Rh on Ga's site in wurtzite GaN in P63mc (charge +1, spin 1/2, about C1 symmetry, nucleus: Ga with 4 N at 1.93 to 1.98 Å, 3.25 Å from the atom with the most spin) was studied in HSE06 hybrid DFT (remark: the isotropic part lacks core polarization), where its smallest-magnitude principal value of the ⁶⁹Ga hyperfine tensor equals 27.9 MHz, its intermediate-magnitude principal value of the ⁶⁹Ga hyperfine tensor equals 29.2 MHz and its gallium-69 hyperfine parameter along the principal axis of strongest coupling equals 37.2 MHz. An O atom occupying an As lattice site adjacent to a Si atom occupying an As lattice site (O$_\text{As}$–Si$_\text{As}$) in gallium arsenide (charge -1, spin 1/2, about C1 symmetry, nucleus: Ga with 3 As at 2.46 to 2.47 Å, with the most spin) was studied in HSE06 hybrid DFT (remark: this charge is never the stable one; the isotropic part lacks core polarization), where its smallest-magnitude principal value of the ⁶⁹Ga hyperfine tensor equals 1746 MHz, its intermediate-magnitude principal value of the ⁶⁹Ga hyperfine tensor equals 1746 MHz and its gallium-69 hyperfine parameter along the principal axis of strongest coupling equals 1977 MHz. An Al atom occupying a Ga lattice site adjacent to a Mg atom occupying a Ga lattice site (Al$_\text{Ga}$–Mg$_\text{Ga}$) in beta-gallium oxide (charge 0, spin 1/2, on the Ga site with 6 O at a mean 2.00 Å and the Ga site with 6 O at a mean 2.00 Å, about C1 symmetry, nucleus: Ga with 4 O at 1.81 to 1.86 Å, 3.23 Å from the atom with the most spin) was studied in HSE06 hybrid DFT (remark: the isotropic part lacks core polarization), where its smallest-magnitude principal value of the ⁶⁹Ga hyperfine tensor equals -5.59 MHz, its intermediate-magnitude principal value of the ⁶⁹Ga hyperfine tensor equals -6.99 MHz and its gallium-69 hyperfine parameter along the principal axis of strongest coupling equals -7.45 MHz.